DFT results

formula	space group	system	method	remark	E_vac − EF [eV]
(100) tetragonal TiTa surface	#129	thickness t = 11.4 Å	r2SCAN meta-GGA	-	3.6
(010) monoclinic Ba3Ag2Sn2 surface	#12	thickness t = 7.4 Å	HSE06 hybrid DFT	-	2.9
(100) tetragonal ZrPd5Ag2 surface	#139	thickness t = 6.0 Å	r2SCAN meta-GGA	-	4.5
VSn2	-	(0001) surface slab, around 7 angstroms thick, outermost tin swapped out for germanium	WC	-	4.4
(100) tetragonal UCu2Ge2 surface	#139	thickness t = 4.0 Å	BEEF-vdW	-	4.4
Ba4PtP	-	(001) surface slab, approximately 10 Å thick, indexed in the ordered unit cell, with Au on the outermost Pt sites	r2SCAN meta-GGA	-	2.3
(110) tetragonal Ir3Rh2 surface	#139	thickness t = 3.8 Å	DFT (PBEsol)	-	5.6
CoCu2Al4	Cm	(010) surface, 6.9 Å film	DFT-LDA	-	4.4
(110) cubic RuFeRhGa surface	#216	thickness t = 4.2 Å	r2SCAN meta-GGA	doubtful	4.7
UHg2	P6/mmm	(10-10) surface, 17.6 Å film	DFT-LDA	-	4.8
V5Si	Cmmm	(100) surface, 4.1 Å film	DFT (PBEsol)	-	4.7
(110) tetragonal Y2ScZn surface	#99	thickness t = 4.8 Å	r2SCAN+SOC	-	3.1
Pd5BiSe2	-	substitutional In impurity at the Bi site in a sheet, 1 out of 4	r2SCAN meta-GGA	-	4.9
HfTa4Si3	I4/mcm	(101) surface, 6.8 Å film	r2SCAN+SOC	-	4.0
(110) tetragonal Ir4CuAl5 surface	#123	thickness t = 8.4 Å	HSE06 hybrid DFT	-	5.1
(001) orthorhombic NbNiSi surface	#62	thickness t = 14.0 Å	r2SCAN meta-GGA	-	4.1
(100) tetragonal LaAuZn2In surface	#119	thickness t = 8.7 Å	r2SCAN+D4+SOC	-	3.8
ZrSn2S2Se4	-	substitutional P impurity at the Se site (site 4 of 4) in a sheet, 1 out of 12	r2SCAN meta-GGA	doubtful	6.4
(11-20) rhombohedral Sc2SiSe surface	#166	thickness t = 5.7 Å	DFT (PBEsol)	-	3.9
(001) tetragonal Y2RhAl4Ge2 surface	#139	thickness t = 9.8 Å	HISS	doubtful	2.5
(110) tetragonal CoNi2Cu2Al5 surface	#99	thickness t = 6.1 Å	HSE06 hybrid DFT	doubtful	4.8
(101) tetragonal Sr3Co2O4Cl2 surface	#139	thickness t = 3.8 Å	r2SCAN+rVV10	-	4.4
(010) orthorhombic HfPtSi2 surface	#31	thickness t = 17.1 Å	DFT-LDA	-	4.1
ordered GeS1.5Te0.5	-	nanosheet	r2SCAN+rVV10	-	5.4
(100) tetragonal Ta2WTiC4 surface	#119	thickness t = 8.8 Å	r2SCAN meta-GGA	-	3.7
IrRhZn4Si2	-	(11-20) surface slab, around 8 angstroms thick, outermost iridium swapped out for platinum	HISS	-	4.8
MnCo	P-3m1	(10-10) surface, 4.2 Å film	r2SCAN meta-GGA	doubtful	4.4
Ba3In4Ge2	C2/m	(010) surface, 7.1 Å film	HISS	-	3.1
(100) tetragonal CaAg2GeSi surface	#107	thickness t = 4.3 Å	DFT-LDA	-	4.0
CaLa2Te3	-	(10-10) surface slab, ~12 Å slab cut parallel to the {211} planes of the cubic parent structure	MS1	-	3.1
(001) orthorhombic YZn2Sn2 surface	#63	thickness t = 6.5 Å	DFT-LDA	-	4.1
CrRh3	Pm-3m	(111) surface, 8.6 Å film	DFT-LDA	-	5.3